DFT results

* orthorhombic NpZnKS3 (space group Cmcm): r2SCAN+rVV10 Np 5f-band center vs. VBM (occupied states) -0.83 eV, sulfur 3p occupation number per atom 4.9, S 3p-band center vs. VBM (occupied states) -3.72 eV
* monoclinic Ba3Si2As4 (space group C2/c): r2SCAN+rVV10 As 4p-band center vs. VBM (occupied states) -1.56 eV
* SrPmAgTe3 (space group P21/m): r2SCAN+rVV10 Te 5p-band center vs. VBM (occupied states) -2.15 eV
* Sn2SeS3 (space group R-3m): r2SCAN+rVV10 S 3p-band center vs. VBM (occupied states) -2.03 eV
* hexagonal YRbSeS (space group P63mc): r2SCAN+rVV10 S 3p-band center vs. VBM (occupied states) -1.74 eV
* tetragonal GaCuGeS4 (space group I-4): r2SCAN Ge 4s-band center vs. VBM (occupied states) -10.33 eV, germanium 4p occupation number per atom 2.2, sulfur 3p occupation number per atom 4.6, S 3p-band center vs. VBM (occupied states) -3.34 eV
* orthorhombic GaScCa2Te5 (space group Cmc21): r2SCAN+rVV10 Te 5s-band center vs. VBM (occupied states) -10.72 eV, tellurium 5p occupation number per atom 4.8, Te 5p-band center vs. VBM (occupied states) -2.21 eV
* orthorhombic UPd3Cs2Se6 (space group Fmmm): r2SCAN+rVV10 U 5f-band center vs. VBM (occupied states) -0.79 eV, selenium 4p occupation number per atom 4.5, Se 4p-band center vs. VBM (occupied states) -2.91 eV
* monoclinic Pb3Se2Br2 (space group C2/m): r2SCAN+rVV10 Br 4p-band center vs. VBM (occupied states) -2.66 eV
* ZnIn2SnCl6 (space group P1): r2SCAN+rVV10 Sn 5s-band center vs. VBM (occupied states) -5.15 eV, tin 5p occupation number per atom 1.5, chlorine 3p occupation number per atom 5.5, Cl 3p-band center vs. VBM (occupied states) -2.92 eV
* orthorhombic Ga2BaTe4 (space group Cccm): r2SCAN+rVV10 Te 5s-band center vs. VBM (occupied states) -10.29 eV, tellurium 5p occupation number per atom 4.5, Te 5p-band center vs. VBM (occupied states) -1.72 eV
* monoclinic Cs2SiSe2S (space group C2/m): r2SCAN+rVV10 S 3p-band center vs. VBM (occupied states) -2.85 eV